## solid C12H28GeO4 (SMILES CC(C)[O][Ge]([O]C(C)C)([O]C(C)C)[O]C(C)C), I41/a molecular crystal with 2 formula units in the primitive unit cell
rev-vdW-DF2 results
density: 1.295 g/cm³
lattice constant a: 8.057 Å
lattice constant c: 24.412 Å
lowest Γ-point optical phonon wavenumber: 18 cm^-1

## gaseous Co(SiCl3), name: (trichlorosilyl)cobalt
binary-encounter-Bethe (BEB) theory on Hartree-Fock orbitals with an ωB97M-V threshold results
remark: not checked against measurements; Hartree-Fock's electronic state may differ from DFT's
peak value of the total electron ionisation cross-section Q_ion: 15.7 Å²
electron energy at the peak of the ionisation cross section: 72 eV